## Ta₂Si₃Ge₅ [R3m]
SCAN+rVV10 results
remark: doubtful: it includes the strain energy of another functional's geometry
ΔEf: 0.53 eV/atom

## Na₂AlInH₈ [Amm2]
PET-OMat-S (machine-learned potential) results
ΔEf: -0.07 eV/atom